Calculated properties

Compound; Symmetry; System; Method; Remark; Result
GaCoSc2; No. 225; neutral antisite scandium on the gallium sublattice, 32-atom supercell, referenced to the pure elements; MACE-MPA-0 (machine-learned potential); not the ground state; energy of formation 2.39 eV
CuPt3Y2; No. 194; zirconium dopant on an yttrium site, substituted fraction x = 1/12; HSEsol; -; DOS within ~0.4 eV of EF 0.328 states/eV per atom
Ru2CaC2; No. 139; (100) facet, film thickness 3.8 Å; HSE06; -; theoretical bandgap energy 0.00 eV
AlIn4N5; No. 8; (010) facet, film thickness 3.4 Å; HISS; doubtful: the cells may differ in a second way, such as a distortion that only some of them made, so their differences needn't come from the stated change; theoretical bandgap energy 2.54 eV